Computed values

DFT (LDA) predicts that Sc4Zr2Al2SiC (No. 139) (remark: doubtful: it includes the strain energy of another functional's geometry) has an alloy formation enthalpy from the P4/mmm parent compounds Sc2ZrAlC and Sc2ZrAlSi of -6.876 meV atom⁻¹.